Calculated properties

- KPd2Se3 [R-3m, rhombohedral]: r2SCAN+rVV10 energy spacing of the two uppermost valence bands 0.00 eV
- CsHfPS5 [P-1, triclinic]: r2SCAN+rVV10 energy spacing of the two uppermost valence bands 0.05 eV
- Ca2Pt3O8 [R-3m, rhombohedral]: r2SCAN meta-GGA energy spacing of the two uppermost valence bands 0.77 eV
- ThP2O6F2 [P-3m1, trigonal]: r2SCAN+rVV10 energy spacing of the two uppermost valence bands 0.44 eV
- Tl2InBr3 [R-3c]: r2SCAN+rVV10 energy spacing of the two uppermost valence bands 0.93 eV
- Rb3PmAc2Se6 [C2/m, monoclinic]: r2SCAN+rVV10 energy spacing of the two uppermost valence bands 0.00 eV
- Pb7Cl2F12 [P-6]: r2SCAN meta-GGA energy spacing of the two uppermost valence bands 0.26 eV
- Cs4CdBi2 [R-3m, rhombohedral]: r2SCAN+rVV10 energy spacing of the two uppermost valence bands 0.23 eV
- Mg6Sb2PN [Fm-3m, cubic]: r2SCAN meta-GGA energy spacing of the two uppermost valence bands 0.00 eV
- C24H36N2O6 [P-1, triclinic]: r2SCAN+rVV10 energy spacing of the two uppermost valence bands 0.28 eV
- Rb5LaMo4O16 [P2/m, monoclinic]: r2SCAN meta-GGA energy spacing of the two uppermost valence bands 0.00 eV
- SrGa2P2 [P21/c, monoclinic]: r2SCAN meta-GGA energy spacing of the two uppermost valence bands 0.07 eV
- Sr3MoN4 [Pbca, orthorhombic]: r2SCAN meta-GGA energy spacing of the two uppermost valence bands 0.00 eV
- FrTl3Cl8 [P-3m1, trigonal]: r2SCAN+rVV10 energy spacing of the two uppermost valence bands 0.29 eV
- SrBiBS4 [P21/m]: r2SCAN meta-GGA energy spacing of the two uppermost valence bands 0.18 eV
- Sr4Rh2TiO9 [P321]: r2SCAN meta-GGA energy spacing of the two uppermost valence bands 0.00 eV
- Sc2SeS2 [Immm, orthorhombic]: r2SCAN meta-GGA energy spacing of the two uppermost valence bands 0.07 eV
- KBiBeF6 [P21/m, monoclinic]: r2SCAN meta-GGA energy spacing of the two uppermost valence bands 0.09 eV
- C3H10ClN3S [P-1, triclinic]: r2SCAN+rVV10 energy spacing of the two uppermost valence bands 0.06 eV
- Li2CaAt4 [C2/m, monoclinic]: r2SCAN+rVV10 energy spacing of the two uppermost valence bands 0.06 eV
- argyrodite-type Ag8TiS6: r2SCAN meta-GGA energy spacing of the two uppermost valence bands 0.00 eV
- Tl2NdPmSe4 [P2/m, monoclinic]: r2SCAN+rVV10 energy spacing of the two uppermost valence bands 0.79 eV
- Sr2SnS5 [P21212, orthorhombic]: r2SCAN meta-GGA energy spacing of the two uppermost valence bands 0.00 eV
- La2(SO4)3 [R-3c]: r2SCAN meta-GGA energy spacing of the two uppermost valence bands 0.00 eV